Computed values

An In atom (neighbours O at 2.08, 2.14, 2.19, 2.22, 2.22 and 2.23 Å; nearest metal In at 3.15 Å; 2.58 Å from the defect) at interstitial H (charge +1; as a hydroxyl; nearest metals In at 2.6 Å, In at 2.6 Å, In at 2.6 Å, In at 2.8 Å and In at 3.2 Å) in amorphous InGaO_x (In/Ga = 3/1) was studied in r2SCAN (remark: not checked against measurements; a learned potential made the glass; includes a lasting rearrangement of the glass; without the cell's charged background, about 0.2 eV higher per unit of positive charge; with the core hole its sign may differ), where its In 1s binding energy shift without final-state effects, relative to the In average in the defect-free film equals -0.26 eV and its initial-state indium 1s core-electron binding energy minus that of the same atom without the defect equals -0.44 eV.
Within r2SCAN, an In atom (neighbours O at 2.05, 2.08, 2.09 and 2.22 Å; H at 2.02 Å; nearest metal Zn at 3.15 Å; 2.02 Å from the defect) at an O vacancy holding one H (charge +1; as H on metal; the missing O was bonded to 4 In; nearest metals In at 2.1 Å, In at 2.3 Å, In at 2.3 Å, In at 2.5 Å and In at 3.1 Å) in amorphous InGaZnO_x (In/Ga/Zn molar ratio 3/1/1) (remark: not checked against measurements; a learned potential made the glass; without the cell's charged background, about 0.2 eV higher per unit of positive charge; with the core hole its sign may differ) is found to have an In 1s binding energy shift without final-state effects, relative to the In average in the defect-free film of 0.27 eV and an initial-state indium 1s core-electron binding energy minus that of the same atom without the defect of 0.19 eV.